Computed values

formula & symmetry & case & method & remark & result \\
\hline
RuAl & Pm-3m & Mo diffusion by exchange with a vacancy, occupying the Al lattice site, associated with a missing Al atom & r²SCAN & - & Bader charge of Mo in the lowest-energy configuration 0.85 e; magnetic moment of Mo in the lowest-energy state 0.01 μ_B; ΔV_rel (ground state) 1.6 Å3; d_min(Mo-Ru) in the lowest-energy configuration 2.54 Å; d_min(Mo-Al) in the lowest-energy configuration 2.97 Å \\
reaction HfF4(C2H4)(g) + e⁻ → HfF3(C2H4)⁺(g) + F(g) + 2e⁻ & - & - & ωB97M-V//ωB97X-D3(BJ) & not checked against measurements & thermochemical threshold Eth(0 K) 13.21 eV \\
dissociative electron attachment to gas-phase ZrClI yielding ZrCl⁻ + I & - & - & PBE0-D3(BJ)//ωB97X-D3(BJ) & not checked against measurements & thermochemical threshold Eth(0 K) 2.90 eV \\
the reaction Mo(PF3)6* → Mo(PF3)5* + PF3* on Si-terminated Mo3Si(110) & - & - & RPBE//rev-vdW-DF2 & this method puts whole depositions too far uphill; a ligand is bound by another atom than usual & ΔE_rxn (species adsorbed separately) 0.46 eV \\
interstitial O in a-InGaZnO4 at a reduced density of 4.75 g/cm³ & - & at a site where it rests at charge 0 as a peroxide ion, with O bonded to Zn at 1.95 Å, In at 2.15 Å, and O bonded to Zn at 2.12 Å, In at 2.29 Å, In at 2.31 Å, Fermi level at the conduction band minimum, against ½O2 & r²SCAN & a learned potential made the glass; not checked against measurements, and a related check on crystals missed; one site in one model & E^f (q = 0) 0.77 eV; E^f (q = -2) -0.99 eV \\
gas-phase dissociative electron attachment e⁻ + GaMe2(SiMe3) → GaMe(SiMe3) + CH3⁻ & - & - & ωB97M-V//ωB97X-D3(BJ) & not checked against measurements & thermochemical threshold Eth(0 K) 3.07 eV \\
Y2Ni12P7 & P-6 & r2SCAN lattice parameters and atomic positions & LAK & - & ρ₀λ product along a (constant mean free path approximation) 57.4 ×10⁻¹⁶ Ω m²; ρ₀λ product along c (constant mean free path approximation) 13.7 ×10⁻¹⁶ Ω m²; resistivity-mean free path product ρλ in the constant-λ approximation (from the orientationally averaged conductivity) 27.8 ×10⁻¹⁶ Ω m² \\
a-HfO2 slab with 6.7 surface OH per nm² & - & reaction C2H5O* + H2 → EtOH + H* at a full inhibitor layer of ethanol (bound by EtOH + OH* → C2H5O* + H2O; 5.9 per nm²), 1.19 nm² surface unit cell & ωB97M-V//r2SCAN+rVV10 & r2SCAN+rVV10 missed its lab check on layers' densities and losses; one patch of a glass that a learned potential made; the reference surface relaxed to a lower form & activation energy Ea referenced to the adsorbed state 1.30 eV; apparent barrier (transition state vs. separated reactants) 1.11 eV; ΔE_rxn (separated reactants → adsorbed products) 0.86 eV; E(separated products) − E(separated reactants) 1.58 eV; energy of desorption of the volatile product 0.72 eV \\
the reaction N2* → 2 N* on Mo/N-terminated β-Mo2N(001) & - & - & RPBE//rev-vdW-DF2 & the barrier may be too low, as DFT didn't follow the whole path & intrinsic activation energy of the surface step, from the adsorbed reactant 1.45 eV; Ea,app (from the gas-phase reactant) 0.90 eV \\
La3Nb2N6 & I4/mmm & r2SCAN lattice parameters and atomic positions & r2SCAN + Boltzmann transport with a constant mean free path & not checked against measurements & transverse orbital magnetoresistance Δρ/ρ at Bλ = 100 T nm (averaged over three axes) 1.3 %; transverse orbital magnetoresistance Δρ/ρ at Bλ = 1000 T nm (averaged over three axes) 38 %; longitudinal orbital MR ratio [ρ(B) − ρ(0)]/ρ(0) at Bℓ = 100 T nm, three-axis mean 0.53 %; longitudinal orbital MR ratio [ρ(B) − ρ(0)]/ρ(0) at Bℓ = 1000 T nm, three-axis mean 8.6 % \\
hydroxylated w-ZnO(0001) with a bridging OH coverage of 5.6 nm⁻² & - & surface Zn atom (bonded to 3 O, and to Cl of the adsorbate; 1.4 Å below the adsorbate-free surface's top heavy atom) beside intact adsorbed MoO2Cl2, adsorption density 0.92 nm⁻² & r2SCAN on r2SCAN+rVV10 geometries & the slab has an unscreened polarization field; partly dissociated, with a bond stretched by over 18%; a bond of the surface opens & Bader charge on Zn in the ground state 1.24 e; Bader charge of Zn with the core hole (hole charge included) 1.82 e \\
amorphous In-Ga-Zn-O (In:Ga:Zn = 10:1:1) & - & O atom (neighbours In at 2.12 Å (which has 5 O), In at 2.14 Å (5 O), In at 2.20 Å (5 O), Zn at 2.32 Å (5 O)), melt-quench model no. 1, without defects, 1 eV smearing, energy calibration from the experimental ZnO peak position & r2SCAN with a full core hole & such values missed their lab check; a learned potential made the glass & O K-edge onset energy (σ = 0.25 Mb) 531.56 eV; spectral centroid Ec of the oxygen K-edge absorption in the range 528 to 548 eV 538.05 eV; 1st peak energy in O K-XANES (of 2 peaks) 533.5 eV; energy of the 2nd of 2 peaks in the O K-edge XANES 536.5 eV \\
amorphous In2O3 & - & O atom (bonded to 3 In at 2.09 to 2.11 Å), no defects, quench #1 & r2SCAN with semicore states & such values missed their lab check; a learned potential made the glass & electric quadrupole coupling constant C_Q of the O-17 nucleus 5.74 MHz \\
adsorbate-free Rh (111) facet & - & B atom (bonded to 3 H, and to 3 Rh of the surface) of intact adsorbed BH3, adsorption density 1.01 nm⁻² & RPBE ΔSCF on r2SCAN+rVV10 geometries & its lab check passed, but had no case like this & boron 1s electron binding energy below the Fermi level after calibration against a single experimental peak 189.19 eV \\
Mg at the Σ11 (332)[1-10] symmetric tilt grain boundary in bcc Mo & - & 1.07 solute atoms per nm² & RPBE & the same calculation in r2SCAN missed its lab check & E_seg at the most stable site (reference: most stable site in bulk Mo, negative = bound) -0.28 eV \\
perovskite SrTiO3 with 1 Mg for Sr in 4 formula units & - & stress-free, space group Pm & r2SCAN+rVV10 & not checked against measurements & fractional contribution of oxygen to the valence band edge 0.97; normalized projection of the CBM onto Ti atoms 0.95 \\
ferroelectric LiNbO3 & R3c & Al on Li's site, with the pure elements as reservoirs & HSE & not checked against measurements & formation energy (EF = Eg/2) -3.31 eV; lowest-formation-energy charge state at midgap 2 e; formation energy in the +2 charge state with the Fermi level at the valence band maximum -8.54 eV; formation energy in the +1 charge state with the Fermi level at the valence band maximum -3.95 eV \\
wurtzite GaN & P63mc & C on N's site, with the pure elements as reservoirs & rev-vdW-DF2 with HSE06 band edges & not checked against measurements & formation energy (EF = Eg/2) 3.15 eV; lowest-formation-energy charge state at midgap -1 e \\
gaseous LaCl(NHMe) & - & name: chloro(methylamido)lanthanum & ωB97M-V//ωB97X-D3(BJ) & not checked against measurements & adiabatic IE 5.19 eV \\
Al2O3/Si(001) & - & Al atom (bonded to 4 O at 1.80 to 1.89 Å; 5.8 Å into the amorphous Al2O3 from the interface) in a stack & HSE06 ΔSCF & atoms' shifts narrowly missed their lab check; one small model of the interface; the frozen core made Al's shifts 12% off in test molecules & Al 2p BE shift (reference: mean peak position inside the amorphous Al2O3 film) 0.72 eV \\
4H-SiC & - & vacancy-P pair (V(C)–P(C)), 4H polytype, charge -1, on the C site with 4 Si at 1.88 to 1.90 Å, atom: P with 4 Si at 2.15 to 2.28 Å, part of the defect & PBEsol ΔSCF on r2SCAN geometries & such values missed their lab check, which had only other elements & P 2p BE shift referenced to the phosphorus-on-silicon defect with charge +1 -3.99 eV \\
amorphous GaZnO_x (Ga/Zn = 5/1) & - & O atom (neighbours Ga at 1.89 Å (which has 3 O), Ga at 1.96 Å (4 O), Ga at 2.06 Å (4 O), Zn at 2.19 Å (5 O); 5.29 Å from the defect) at an O vacancy holding one H (charge 0; as H on metal; the missing O was bonded to 2 Ga and 2 Zn; nearest metals Zn at 1.8 Å, Ga at 1.9 Å, Zn at 2.2 Å, Ga at 2.3 Å and Ga at 3.2 Å) & HSE06 on r2SCAN geometries & not checked against measurements; a learned potential made the glass; this form is never the stable one in HSE06 & ¹⁷O isotropic hyperfine coupling constant -50.2 MHz; principal ¹⁷O hyperfine coupling constant of smallest magnitude -36.8 MHz; ¹⁷O HFC tensor principal value of intermediate magnitude -37.2 MHz; principal ¹⁷O hyperfine coupling constant of largest magnitude -76.7 MHz \\
MoSi2 & I4/mmm & substitutional Rh impurity at the Si site (Rh(Si)) & RPBE & not checked against measurements & E_f − E_f,min for Rh sites, Mo-rich limit bounded by zero native defect formation energy 0.00 eV; E_f − E_f,min for Rh sites, Si-rich limit bounded by zero native defect formation energy 6.02 eV; defect formation energy relative to the lowest-energy Rh site, with chemical potentials halfway between their extremes 2.00 eV \\
gaseous CuCp(thf) & - & name: (cyclopentadienyl)(tetrahydrofuran)copper & ωB97X-D3(BJ) & - & zero point energy (ZPE) 5.530 eV \\
the gas-phase dissociative ionization e⁻ + ZrCl(NMe2)2 → Zr(NMe2)2⁺ + Cl + 2 e⁻ & - & - & B2GP-PLYP-D3(BJ)//ωB97X-D3(BJ) & not checked against measurements & thermochemical threshold Eth(0 K) 10.87 eV \\
reaction IrCl(NH2)(g) → IrCl(g) + NH2(g) & - & - & CCSD(T)//ωB97X-D3(BJ) & not checked against measurements; a ground state's spin is unsure; spin-contaminated & energy required to break the bond at T = 0 K 3.56 eV \\
clean (100) surface of TiN & - & surface N atom (bonded to 5 Ti, and to W of the adsorbate; level with the adsorbate-free surface's top heavy atom) beside intact adsorbed WF6, adsorption density 0.86 nm⁻² & r2SCAN+rVV10 & - & shortest N–Ti bond length 2.05 Å; d_max(N–Ti) 2.24 Å; r(N_surf–W_ads) 2.06 Å \\
AlMe2Cl adsorbed on fluorinated anatase TiO2(101), with 5.2 terminal F and 5.2 bridging F per nm² & - & 0.86 intact molecules per nm² & RPA@PBEsol//r2SCAN+rVV10 & not checked against measurements; counts from the monomer, though the vapour can be largely dimers; a bond of the surface opens & adsorbate binding energy Eb (more negative = stronger binding) -0.70 eV \\
WO(C2H5)Cl3(a) → WO(C2H4)Cl3(a) + H(a) on the W(110) facet & - & - & rev-vdW-DF2 & - & breaking C-H bond distance at the TS 1.57 Å; abs(ν_imag) at the TS, rigid slab 1003 1/cm; net Bader charge on the adsorbate in the activated complex -2.22 e; zero-point energy contribution to the forward activation barrier -0.09 eV \\
Si2(ads) → 2 Si(ads) on mixed-terminated (Al/Ni) NiAl(110) & - & - & optB88-vdW//rev-vdW-DF2 & not checked against measurements & ΔE_rxn (species adsorbed separately) 0.21 eV \\
YAl3N4 & Cm & substitutional Mg impurity at the Y site (Mg(Y)), alloy with an ordered atomic arrangement & HSE & a charge may not be stable; not checked against measurements & zero-phonon transition energy for electron capture by the q = 0 defect 2.77 eV; Franck–Condon shift for electron capture at charge 0 0.84 eV; average phonon energy ⟨ħω⟩ for electron trapping at a defect of charge 0 67 meV; lower bound on the electron–phonon coupling strength (Huang–Rhys S) for electron capture at defect charge 0 12.6; classical electron capture barrier ΔEb (initial charge 0) 1.12 eV; free-to-bound emission peak (radiative electron capture, initial q = 0) 1.93 eV \\
1,2,4-triazole adsorbed on bare Ru(0001) & - & 0.99 intact molecules per nm² & r2SCAN+rVV10 & - & closest bonding distance of adsorbate C to surface Ru 2.27 Å; closest bonding distance of adsorbate N to surface Ru 2.12 Å; largest-magnitude change in C-N bond length on adsorption (signed) 0.104 Å; largest adsorption-induced change in N-N bond length 0.104 Å; largest-magnitude change in N-H bond length on adsorption (signed) 0.011 Å \\